Simulation summary

DFT-PBEsol predicts that a 2-atom Co cluster on α-cristobalite SiO2(101) with 2.4 OSiMe3 and 2.4 OH per nm² (lowest form found, unreacted with the surface) (remark: the same calculation in r2SCAN+rVV10 missed its lab check; an atom lies within the surface; rests on an intact structure that is metastable against reacting with the surface) has an energy per atom relative to the bulk metal of 3.64 eV and a binding energy per atom against free atoms (positive if bound) of 2.18 eV.